{"compound": "(101) Ga₄Sb₃As surface", "space_group": "I4̄2m", "system": "outermost layer a half layer of Sb, subsurface Ga, from the bulk band edges", "method": "r²SCAN+rVV10", "valence band maximum below the vacuum level [eV]": 4.7}
{"compound": "(100) spinel MgRh₂O₄ surface", "system": "outermost layer a half layer of Mg, subsurface 2 O, from the bulk band edges", "method": "HSE06 hybrid DFT", "valence band maximum below the vacuum level [eV]": 5.4}
{"compound": "(010) Ca₃Si₂P₄ surface", "space_group": "P2₁/c", "system": "outermost layer Ca₂P, subsurface P, from the bulk band edges", "method": "HSE06 hybrid DFT", "valence band maximum below the vacuum level [eV]": 4.7}
{"compound": "Ba3O2S", "space_group": "P-3m1", "system": "(10-12) surface, ending in Ba over O, from the bulk band edges", "method": "r2SCAN meta-GGA", "valence band maximum below the vacuum level [eV]": 3.9}
{"compound": "Mg₄TiN₄ (magnesium titanium nitride)", "space_group": "P1̄", "system": "(001)-oriented surface, outermost layer a half layer of Mg, subsurface N, from the bulk band edges", "method": "HSE06 hybrid DFT", "valence band maximum below the vacuum level [eV]": 4.7}
{"compound": "(100) Ba₂Cu(PO₄)₂ surface", "space_group": "C2/m", "system": "outermost layer a half layer of Cu, subsurface O, from the bulk band edges", "method": "r2SCAN meta-GGA", "valence band maximum below the vacuum level [eV]": 6.4}
{"compound": "YSc₂In₃Se₆ (yttrium scandium indium selenide)", "space_group": "C2/m", "system": "(101̄)-oriented surface, outermost layer 2 Se, subsurface Se, from the bulk band edges", "method": "HSE06 hybrid DFT", "valence band maximum below the vacuum level [eV]": 3.6}
{"compound": "tolovkite (IrSbS)", "space_group": "P2₁3", "system": "(111)-oriented surface, outermost layer 3 Sb, subsurface S, from the bulk band edges", "method": "HSE06 hybrid DFT", "valence band maximum below the vacuum level [eV]": 5.6}
{"compound": "Sr₄Hf₃SnO₁₂ (strontium hafnium tin oxide)", "space_group": "P1̄", "system": "(100)-oriented surface, outermost layer 2 O, subsurface O and Sr₂Hf₂, from the bulk band edges", "method": "HSE06 hybrid DFT", "valence band maximum below the vacuum level [eV]": 7.1}
{"compound": "Ni3Fe4(PO4)6", "space_group": "P-1", "system": "(001) surface, ending in half a plane of O over FeO, from the bulk band edges", "method": "r²SCAN+U", "valence band maximum below the vacuum level [eV]": 7.5}
{"compound": "CePO4", "space_group": "P21/c", "system": "(001) surface, ending in O over 2 O, from the bulk band edges", "method": "HSE06 hybrid DFT", "valence band maximum below the vacuum level [eV]": 6.7}
{"compound": "(111̄) Cd₂Zn₂Te₃Se surface", "space_group": "C2", "system": "outermost layer CdTe, subsurface ZnTe, from the bulk band edges", "method": "HSE06 hybrid DFT", "valence band maximum below the vacuum level [eV]": 5.8}
{"compound": "Ba₃P₄ (barium phosphide)", "space_group": "Fdd2", "system": "(010)-oriented surface, outermost layer BaP, subsurface BaP₂, from the bulk band edges", "method": "HSE06 hybrid DFT", "valence band maximum below the vacuum level [eV]": 3.3}
{"compound": "MgZn2Se3", "space_group": "Cc", "system": "(010) surface, ending in MgZnSe2 over Zn2Se2, from the bulk band edges", "method": "HSE06 hybrid DFT", "valence band maximum below the vacuum level [eV]": 6.4}
{"compound": "(111) cubic double perovskite BYNO surface", "system": "outermost layer a half layer of Y, subsurface BaO₃, from the bulk band edges", "method": "HSE06 hybrid DFT", "valence band maximum below the vacuum level [eV]": 3.8}
{"compound": "(101) Ca₄BiSbO surface", "space_group": "I4mm", "system": "outermost layer a half layer of CaO, subsurface Ca, from the bulk band edges", "method": "r²SCAN+rVV10", "valence band maximum below the vacuum level [eV]": 2.9}